First-principles data

At the LAK on r2SCAN geometries level, an O atom (bonded to 1 In and 2 Ga; 2.90 Å from the defect) at interstitial H (charge +1; as a hydroxyl; nearest metals Ga at 2.4 Å, Ga at 2.5 Å, Ga at 2.5 Å, Ga at 2.6 Å and Zn at 2.8 Å) in low-density a-InGaZnO4 (ρ = 5.24 g/cm³) (remark: such values missed their lab check; a learned potential made the glass) shows a ¹⁷O QCC (C_Q) of 4.39 MHz.